Computed values

Within r²SCAN, CaZn2GeSi (I-4m2) is found to have a formation enthalpy of -0.24 eV/atom. rhombohedral Hf₂SnN (No. 166) was studied in HSE06, where its formation enthalpy equals -0.98 eV/atom. trigonal GeSi₂C₂Sn (No. 156) was studied in HSE06, where its formation enthalpy equals 0.51 eV/atom. orthorhombic Li₂GeSSe₂ (No. 44) was studied in PET-OMat-S (machine-learned potential), where its formation enthalpy equals -0.79 eV/atom. Within GGA-PBEsol, monoclinic Pb₂Sn₃HgSe₆ (No. 8) is found to have a formation enthalpy of -0.41 eV/atom. Within HSE06, triclinic Cd₄ZnHgSe₆ (No. 1) is found to have a formation enthalpy of -0.70 eV/atom. Within GGA-PBEsol, tetragonal MgZrRuAu (No. 99) is found to have a formation enthalpy of -0.46 eV/atom. tetragonal Cs₂SrZnI₂Br₄ (No. 139) was studied in r²SCAN, where its formation enthalpy equals -1.83 eV/atom.